manganese at the Σ13 (320) symmetric tilt boundary about the [001] axis in fcc copper, substitutional (Cu replaced), solute loading 4.34 atoms per nm²
functional: PBEsol
manganese solute magnetic moment: 3.81 μB